DFT results

| Formula | Case | Functional | Remark | Harmonic vibrational frequency [cm-1] |
|---|---|---|---|---|
| SiO2(101) (α-cristobalite, 4.9 single silanols/nm²) | band of the O-H stretch of weakly hydrogen-bonded OH bonded to Si (the higher in wavenumber of 2 such; one mode per cell) at the reacting site after the step O-MoOCl3* + NH3 → O-MoOCl2(NH2)* + HCl (earlier: MoOCl4 binds at O-H and loses Cl as HCl), slab model with a cell area of 1.6 nm² | rev-vdW-DF2 | such values missed their lab check in r2SCAN+rVV10; the product may have lower forms | 3639 |